Computed values

Task: estimate the HSE06 result for the (001) surface of Y3TaO7 (space group Cmcm) (ending in Y2O3 over 2 O, from the bulk band edges).
Answer: ionization potential 5.33 eV